Simulation summary

compound, case, functional, remark, result
amorphous Al2SiO5, "reaction Si-O + H2O → Si-OH + H-O of one molecule with one Si-O bond, at one 1.6 Å bond picked as typical, with the attacked Si bonded to 4 O, and the leaving O to 2 Si at an angle of 137° to the bond", r2SCAN+rVV10, this method missed its lab check on reaction energies; a learned potential made the glass; other bonds change too; the search is unsure in glasses with a metal; the attacked bond doesn't fully break, product-state energy with the free molecule plus empty glass as the zero of energy (negative = more stable) 0.74 eV
"Si0.5Ge0.5(100)-(2×1), with one H on each dimer atom", "reaction SiH3Me → SiH2Me* + H* (opening one of the surface's Si-Ge bonds; SiH3Me = methylsilane), 1.22 nm² cell", r2SCAN+rVV10, not checked against measurements; one random arrangement of the alloy, reaction energy from the separated reactants to the adsorbed products -0.30 eV
elementary step CH_ads → C_ads + H_ads at the Si-terminated NiSi2(111) surface, -, r2SCAN+rVV10//rev-vdW-DF2, not checked against measurements, "energy change of the surface reaction, each species adsorbed on its own 1.15 eV"
a-SiO2 slab with 4.1 surface OH per nm², "reaction O-H* + RuCp2 → O-Ru(C5H5)* + CpH (RuCp2 = bis(cyclopentadienyl)ruthenium) at a full inhibitor layer of bis(dimethylamino)dimethylsilane (bound by SiMe2(NMe2)2 + H* → SiC4H12N* + C2H7N; 2.1 per nm²), surface cell area 1.45 nm²", HSE06-D3(BJ)//r2SCAN+rVV10, not checked against measurements; one patch of a glass that a learned potential made; the separated products may be too high; the slab has a lower form, E(separated products) − E(separated reactants) 2.32 eV
a-Al2O3 slab with 7.2 surface OH per nm², "reaction [CH3S]* + Mo(CO)6 → [CH3S]Mo(CO)5* + CO at a full inhibitor layer of methanethiol (bound by MeSH + OH* → CH3S* + H2O; 4.5 per nm²), less one molecule per cell,, surface cell area 1.11 nm²", ωB97M-V//r2SCAN+rVV10, not checked against measurements; one patch of a glass that a learned potential made; the slab has a lower form, reaction energy from the separated reactants to the adsorbed products -0.45 eV; E(separated products) − E(separated reactants) -0.29 eV
(111) surface of silicon with every outermost atom terminated by a single fluorine atom, "etch step (*Si)2SiF2 + H2O(g) → (*Si)SiF2(OH) + *SiH (H2O breaking the Si-Si back bond; once the site has reacted with 1 F2), cell area 1.15 nm²", HSE06-D3(BJ)//r2SCAN+rVV10 with a ωB97M-V cluster correction, not checked against measurements; an adsorbed atom starts beneath the surface; other bonds change too, reaction energy from separated reactants to product -0.93 eV
reaction Ti(N(CH3)2)2Cl2* → Ti(N(CH3)2)Cl2* + N(CH3)2* on N/Ti-terminated TiN(100), -, r2SCAN+rVV10//rev-vdW-DF2, this method puts whole depositions too far uphill, "energy change of the surface reaction, each species adsorbed on its own 1.20 eV"
CHOH* fragmentation step giving CH* + OH* on an Mo(111) slab, -, r2SCAN+rVV10//rev-vdW-DF2, not checked against measurements, "energy change of the surface reaction, each species adsorbed on its own -1.91 eV"
reaction Ru(hfac)2* + H* → Ru(hfac)* + Hhfac* on Ru(0001), "Hhfac: hexafluoroacetylacetone (enol), hfac: hexafluoroacetylacetonate", optB88-vdW//rev-vdW-DF2, this method puts whole depositions too far uphill, "energy change of the surface reaction, each species adsorbed on its own 0.87 eV"
elementary step SiF2CH3* + * → CH3* + SiF2* on Si-terminated NbSi2(10-12), -, optB88-vdW//rev-vdW-DF2, not checked against measurements, "energy change of the surface reaction, each species adsorbed on its own 0.09 eV"
reaction Si2* → 2 Si* on Si-terminated tetragonal WSi2(112), -, optB88-vdW//rev-vdW-DF2, not checked against measurements; the surface itself rearranges, "energy change of the surface reaction, each species adsorbed on its own 0.31 eV"
dissociation of adsorbed IrO(CH2CHCH2) into adsorbed Ir(CH2CHCH2) and O on Ir(111), -, rev-vdW-DF2, this method puts whole depositions too far uphill, "energy change of the surface reaction, each species adsorbed on its own -0.18 eV"
the reaction Ru(acac)2* → Ru(CH3C(O)CC(CH3)O)(acac)* + H* on Al-terminated RuAl(100), acac: acetylacetonate, rev-vdW-DF2, this method puts whole depositions too far uphill, "energy change of the surface reaction, each species adsorbed on its own -0.07 eV"
a-Ta2O5 slab with 4.7 surface OH per nm², "reaction O-H* + Ru(EtCp)(NC4H4) → O-Ru(NC4H4)* + EtCpH (Ru(EtCp)(NC4H4) = (ethylcyclopentadienyl)(pyrrolyl)ruthenium), surface cell area 1.27 nm²", ωB97M-V//r2SCAN+rVV10, not checked against measurements; one patch of a glass that a learned potential made; the slab has a lower form, reaction energy from the separated reactants to the adsorbed products -0.16 eV; E(separated products) − E(separated reactants) 1.25 eV; E_des of the gaseous product 1.41 eV
a-HfO2 slab with 6.7 surface OH per nm², "reaction O-H* + HfCp2Me2 → O-Hf(C5H5)Me2* + CpH (HfCp2Me2 = bis(cyclopentadienyl)dimethylhafnium) at a full inhibitor layer of trimethoxy(propyl)silane (bound by Si(nPr)(OMe)3 + H* → SiC5H13O2* + CH4O; 2.5 per nm²), less one molecule per cell,, surface cell area 1.19 nm²", ωB97M-V//r2SCAN+rVV10, not checked against measurements; one patch of a glass that a learned potential made, reaction energy from the separated reactants to the adsorbed products 0.06 eV; E(separated products) − E(separated reactants) 0.26 eV
the reaction cyclo[C(CHCH)CHCHCHCH]* → cyclo[C(CHCH)CCHCHCH]* + H* on Rh(211), -, r2SCAN+rVV10//rev-vdW-DF2, not checked against measurements; the slab's lower magnetic state isn't used, "energy change of the surface reaction, each species adsorbed on its own -0.25 eV"